{"compound": "alpha-Al2O3", "system": "complex of a native O interstitial and a native O interstitial, charge +2, C1 symmetry, local vibrational mode: the highest of 2, mainly a stretch of O-O", "method": "r2SCAN meta-GGA", "fraction of the mode's kinetic energy on one O atom 1.34 Å from the defect O atom": 0.50, "fraction of the mode's kinetic energy on the defect O whose nearest-O distance is the shorter": 0.48, "c-axis angle of the motion of the defect O with the shorter nearest O–O separation [deg]": 69}
{"compound": "CH3C(CH2)2NH2* → CH3C(CH)(CH2)NH2* + H* on Pt(111)", "method": "r²SCAN+rVV10//rev-vdW-DF2", "remark": "the same calculation in rev-vdW-DF2 missed its lab check", "barrier height from the adsorbed reactant to the transition state [eV]": 1.25}
{"compound": "FE Hf0.5Zr0.5O2 (orthorhombic, Pca21, (001) orientation) contacted on both sides by NbN(001) electrodes shorted together", "system": "thickness: 8 cation planes, alloy: ordered, electrodes: NbN (B1) strained to the film, model: abrupt single-domain, P reference: cubic fluorite", "method": "TASK on r²SCAN+rVV10 geometries", "remark": "not checked against measurements; the electrode is strained by up to 6.6%; the film became distorted at an interface", "out-of-plane electric field in the film (negative when opposite to the polarization) [MV/cm]": -7.0}
{"compound": "amorphous In-Ga-Zn oxide (In:Ga:Zn = 3:2:1)", "system": "O atom (bonded to 2 In and 2 Ga; 3.65 Å from the defect) at an O vacancy (charge +2; the missing O was bonded to 1 In and 2 Ga; nearest metals In at 2.2 Å, Ga at 2.4 Å, Ga at 3.2 Å, In at 3.7 Å and Ga at 3.8 Å)", "method": "LAK on r²SCAN geometries", "remark": "such values missed their lab check; a learned potential made the glass", "¹⁷O quadrupolar coupling constant C_Q [MHz]": 2.66}
{"compound": "reaction Cu(hfac)2(g) + 21/8 O2(g) → Cu(s) + 5/2 CF4(g) + 7/4 CO2(g) + 23/4 CO(g) + 2 HF(g)", "system": "hfac: hexafluoroacetylacetonate", "method": "RPBE//rev-vdW-DF2", "remark": "this method missed its lab check, putting depositions too far uphill", "electronic reaction energy ΔE_r [eV]": -9.45, "ΔG at 200 °C with each gas at 1 bar [eV]": -16.20, "ΔG at 300 °C with each gas at 1 bar [eV]": -17.49, "ΔG at 400 °C with each gas at 1 bar [eV]": -18.77}
{"compound": "RuCl* + H* → Ru* + HCl* on RuAl(110) (mixed Al/Ru termination)", "method": "rev-vdW-DF2", "remark": "this method puts whole depositions too far uphill", "ΔE of reaction with adsorbates at infinite separation [eV]": 1.92}
{"compound": "amorphous In-Zn oxide (In:Zn = 2:1)", "system": "In atom (bonded to 5 O; 3.12 Å from the defect) at interstitial H (charge -1; as H on metal; nearest metals Zn at 1.7 Å, In at 1.9 Å, In at 2.7 Å, In at 3.1 Å and In at 3.2 Å)", "method": "r2SCAN meta-GGA", "remark": "not checked against measurements; a learned potential made the glass; usually not the lowest form at this charge; without the cell's charged background, about 0.2 eV higher per unit of positive charge; with the core hole its sign may differ", "initial-state ΔBE(In 1s) vs. the In mean in the defect-free film [eV]": -0.51, "defect-induced initial-state shift in the In 1s binding energy of the same atom [eV]": -0.15}
{"compound": "conversion of the ring species cyclo[C(CCH3)CHCHCHCH]* to cyclo[C(CCH2)CHCHCHCH]* with release of H* onto Co/Si-terminated CoSi2(110)", "method": "optB88-vdW//rev-vdW-DF2", "remark": "the same calculation in rev-vdW-DF2 missed its lab check; the surface itself rearranges", "barrier height from the adsorbed reactant to the transition state [eV]": 0.98}
{"compound": "interstitial H near the Ge(001)/Al2O3 interface", "system": "0.7 Å into the amorphous Al2O3 from interface 1, the upper (001) face of Ge against Al2O3, bonded to 1 O at charge +1, bonded to 1 O at charge -1", "method": "r2SCAN meta-GGA", "remark": "one site in one model; shallow levels aren't counted; includes a wider rearrangement of the stack; the H stays a proton, with its electrons on the stack's own atoms; its depth differs with its charge", "equilibrium trap charge state with E_F at E_v of Ge [e]": 1, "equilibrium charge state at E_F = E_C in Ge [e]": -1}
{"compound": "amorphous In-Ga-Zn-O (In:Ga:Zn = 2:1:3)", "system": "O atom (neighbours Zn at 1.99 Å (which has 4 O), In at 2.15 Å (6 O), In at 2.19 Å (5 O), Zn at 2.23 Å (5 O)), pristine structure from quench run 5, 1 eV line broadening, absolute energy scale set by the measured peak of ZnO", "method": "r²SCAN with half a core hole", "remark": "not checked against measurements; a learned potential made the glass", "absolute height of the 1st of 3 peaks in the oxygen K-edge absorption spectrum [Mb]": 0.86, "O K-edge XAS peak cross-section (peak 2 of 3) [Mb]": 1.17, "O K-edge absorption cross section at the 3rd of 3 peaks [Mb]": 1.05}
{"compound": "homogeneous gas reaction in which Co(CO)3 oxidatively adds CH3OH to afford CoH(CH3O)(CO)3", "method": "PW6B95-D3(BJ)//ωB97X-D3(BJ)", "remark": "the same calculation in ωB97M-V missed its lab check on transition metals' reaction enthalpies; the path may end in a higher isomer of the product", "ΔH_rxn at 298 K [kJ mol⁻¹]": 41.2}
{"compound": "aqueous cleavage of the Si-O bond of Si(OH)3-OPO(OH)2 (a cluster model of phosphosilicate glass) by HF with H3PO4", "system": "explicit solvation by 3 extra waters, 1 molar etchant in preassociated form, associative channel, distinct from the lowest channel identified", "method": "PBE0-D3(BJ)/SMD//B3LYP-D4", "remark": "this method missed its lab check", "ΔG‡ at 25 °C (maximum rise in G from the reactants or any prior minimum) [kJ mol⁻¹]": 47.4}
{"compound": "Si(111) covered with hydrogen except at the reacting site", "system": "gain peak (mostly the Si-H stretch of SiH bonded to three Si) in the infrared difference spectrum (after less before, reacting groups only, field normal to the surface, 20 cm-1 line width) of the step SiH2Cl2(g) → SiHCl2* + H* (at two neighbouring top atoms (bare Si and bare Si)), 1.2 nm² supercell", "method": "r²SCAN+rVV10", "remark": "not checked against measurements; the product may have lower forms", "IR band strength gained per cell, quoted for a single line with the same peak height [km/mol]": 17}
{"compound": "reaction in water in which H2O2, acting with the F⁻ anion, oxidizes the Ge–Si bond of GeH(SiH3)(OH)-SiH3 (a molecular model of SiGe)", "system": "+3 explicit H2O, [preassociated etchant] = 1 M, stepwise oxidation", "method": "ωB97M-V/SMD//B3LYP-D4", "remark": "this method missed its lab check", "electronic energy change on forming the reactant complex from the isolated reactants [kJ mol⁻¹]": -42.9, "electronic energy of the first saddle point (Si–O bond making with H transfer) relative to the separated-reactant asymptote [kJ mol⁻¹]": 11.0, "electronic energy of the first intermediate relative to the separated reactants (with the bond whole) [kJ/mol]": 1.5, "electronic energy of the second transition state (2 hydrogen transfers) with respect to the isolated reactants [kJ mol⁻¹]": 24.2, "electronic energy of the second intermediate relative to the separated reactants (with the bond whole) [kJ/mol]": 0.4, "electronic energy of the third transition state relative to the separated reactants (Ge-O forms, Ge-Si breaks, O-O breaks and 2 H transfers) [kJ/mol]": 40.7}
{"compound": "SiOCN glass (H atomic fraction 11%, model stoichiometry Si40O40N18C10H14)", "system": "reaction Si-O + CH3OH → Si-OCH3 + H-O of one molecule with one Si-O bond, at one 1.68 Å bond picked for a low product, with the attacked Si bonded to 2 O, 1 N and 1 C, and the leaving O to 2 Si at an angle of 153° to the bond", "method": "r²SCAN on r²SCAN+rVV10 geometries", "remark": "the same calculation in r2SCAN+rVV10 missed its lab check on reaction energies; the glass is a bond-switching model", "reaction energy relative to the gas-phase molecule and the pristine glass (negative = exothermic) [eV]": -0.54}
{"compound": "α-cristobalite SiO2(101) with 4.9 single silanols per nm²", "system": "band of the O-H stretch of OH bonded to Si (one mode per cell) at the reacting site after the step Ta-O-H* + HfCl4 → Ta-O-HfCl3* + HCl (earlier: TaCl5 binds at O-H and loses Cl as HCl, then H2O replaces the grafted group's Cl with OH, releasing HCl (four times)), 1.6 nm² cell", "method": "r²SCAN+rVV10", "remark": "the product may have lower forms", "d_avg of the bonds involved in the stretching mode [Å]": 0.963, "longitudinal interatomic force constant (Cartesian IFC) of the bond [eV/Å²]": 49.8}
{"compound": "gas-phase ligand-exchange reaction SiBr4 + In(CH3)3 → SiBr3CH3 + In(CH3)2Br", "method": "PBE0-D3(BJ)//ωB97X-D3(BJ)", "remark": "not checked against measurements", "ΔH_rxn at 298 K [kJ mol⁻¹]": -118.8}
{"compound": "In on the As site near the interface of HfO2 on In-terminated InAs(001)", "system": "5.0 Å into the InAs from interface 2, the lower cation-terminated (001) face of InAs against HfO2, at a site bonded to 4 In", "method": "r2SCAN meta-GGA", "remark": "one site in one model; shallow levels aren't counted", "stable charge state across the InAs band gap [e]": 1}
{"compound": "zinc-blende AlAs", "space_group": "F-43m", "system": "interstitial Sn, in the lowest form on its migration path", "method": "HSE06 hybrid DFT", "remark": "a rival form or path lies close; not checked against measurements", "relaxation volume (charge state +2, electron reservoir at the VBM) [Å3]": 26.0, "relaxation volume in charge state +2 with the Fermi level at the conduction band minimum [Å3]": 19.2}
{"compound": "HfO2", "space_group": "Pca21", "system": "C on O's site next to C on O's site, charge -1, spin 1/2, on the O site with 4 Hf at a mean 2.18 Å and the O site with 4 Hf at a mean 2.18 Å, about C1 symmetry, nucleus: C with 1 C at 1.48 Å and 4 Hf at 2.14 to 2.45 Å, part of the defect, 1.48 Å from the atom with the most spin", "method": "r²SCAN on HSE06 geometries", "remark": "the electron may be partly the host's own; in a test radical the isotropic part was over 25% off the all-electron value", "¹³C Fermi contact term a [MHz]": 10.8, "¹³C anisotropic hyperfine parameter b (A∥ = a + 2b) [MHz]": 17.2}
{"compound": "inward diffusive transport of fluorine at the stepped (321)-oriented Mo surface", "system": "weakest-bound F_ads of 6 per cell (10.8 atoms nm⁻²), starting in the first 2.15 Å below the surface and ending 2.15–4.3 Å below it, both at minimum-energy sites, coadsorbates staying on the surface", "method": "RPBE on rescaled rev-vdW-DF2 geometries", "remark": "not checked against measurements", "E_a (overall, without ZPE) [eV]": 0.71}
{"compound": "adsorbed AlI3 → adsorbed AlI2 + adsorbed I on Al/Sc-terminated Al3Sc(111) bearing 2.5 acac ligands per nm²", "system": "2.03 nm² cell, acac: acetylacetonate", "method": "harmonic transition-state theory on RPBE//rev-vdW-DF2", "remark": "the layer rearranges into a higher form than its reference, and a lower one may exist; an adsorbed state may be short-lived; may be too fast, as any rise to the separated fragments isn't counted; the reactant is unbound in this method, so this means little", "lg(k_fwd/s⁻¹) at 200 °C": 11.7, "lg(k_fwd/s⁻¹) at 300 °C": 11.8, "lg(k_fwd/s⁻¹) at 400 °C": 11.8}
{"compound": "bare Pd(111)", "system": "ordered monolayer of the phosphonic acid C4H11O3P (R-PO(OH)2 → RPO3H* + ½ H2, R = butyl), 5.09 molecules per nm², 1 per cell", "method": "r²SCAN+rVV10 on rev-vdW-DF2 geometries", "remark": "this kind of calculation missed its lab check; r2SCAN+rVV10's magnetism here may be an artefact; such changes were mostly too negative", "change in work function after coating (Δφ) [eV]": -1.57}
{"compound": "the gas-phase protolysis AlH(CH3)2 + CH3CH2OH → AlH(CH3CH2O)(CH3) + CH4", "method": "ωB97M-V//ωB97X-D3(BJ)", "remark": "this method missed its lab check on activation energies", "ΔH‡(298 K) relative to separated reactants on the singlet surface [kJ mol⁻¹]": -23.1}